DFT results

[PBE0-D3(BJ)/SMD//B3LYP-D4] the aqueous cleavage of the Si-H bond of Si(SiH3)F2-H (a cluster model of silicon) by acid hydrolysis with H3O⁺, 3 further explicit waters, etchant at 1 mol/L, associative path (remark: this method missed its lab check; probably too high, as the hydronium must stay beside the bond): Gibbs energy barrier at 25 °C (largest rise from the reactants or any minimum reached first) = 90.8 kJ/mol, log10 of the Eyring rate per bond in s⁻¹ (25 °C, 1 mol/L of etchant) = -3.1
[ωB97M-V/C-PCM//B3LYP-D4] the aqueous cleavage of the Si-N bond of Si(NH2)3-NH2 (a cluster model of silicon nitride) by water (helped by HF), 3 further explicit waters, etchant at 1 mol/L, associative path (remark: this method missed its lab check; another of the molecules may react from a side branch more easily; ωB97M-V's Si-N barriers are far below those from measured etch rates): Gibbs energy barrier at 25 °C (largest rise from the reactants or any minimum reached first) = 34.8 kJ/mol, log10 of the Eyring rate per bond in s⁻¹ (25 °C, 1 mol/L of etchant) = 6.7
[ωB97M-V/SMD//B3LYP-D4] Ge-H cleavage, GeH2(GeH3)-H cluster for Ge, water assisted by H3PO4, aqueous, adduct-free direct pathway, 1 M etchant, 3 added explicit waters (remark: this method missed its lab check; ωB97M-V's barriers for Ge and SiGe are far above those from measured etch rates): Gibbs energy barrier at 25 °C (largest rise from the reactants or any minimum reached first) = 155.5 kJ/mol, log10 of the Eyring rate per bond in s⁻¹ (25 °C, 1 mol/L of etchant) = -14.4, log10 of the second-order Eyring rate constant per bond in L mol⁻¹ s⁻¹ (25 °C, dilute limit) = -14.4
[LC-ωPBE-D3(BJ)/SMD//B3LYP-D4] aqueous-phase Si–N bond breaking by H3PO4 in silicon nitride modeled by the Si(OH)3-NHSiH3 cluster, 2 added explicit waters, c(etchant) = 1 mol/L, along the associative path (remark: this method missed its lab check; ωB97M-V's Si-N barriers are far below those from measured etch rates): Gibbs energy barrier at 25 °C (largest rise from the reactants or any minimum reached first) = 37.0 kJ/mol, log10 of the Eyring rate per bond in s⁻¹ (25 °C, 1 mol/L of etchant) = 6.3